formula & symmetry & case & theory & average lattice thermal conductivity at room temperature from the Boltzmann transport equation (PBEsol) [W/m-K] & smallest principal value of the PBEsol BTE lattice thermal conductivity tensor at room temperature [W/m-K] & κ$_L$,max/κ$_L$,min at room temperature from the PBEsol phonon BTE & mean frequency-normalised phonon broadening at room temperature from Boltzmann transport with the PBEsol functional [%] & relative contribution of phonon coherences to the lattice thermal conductivity at room temperature (BTE, PBEsol) [%] & average lattice thermal conductivity for a grain size of 20 nm at room temperature (BTE, PBEsol) [W/m-K] \\
\hline
Ca2NCl & R-3m & temperature: 300, grain: 20 & Boltzmann equation in PBEsol & 6.52 & 3.59 & 2.23 & 2.12 & 2.42 & 3.86 \\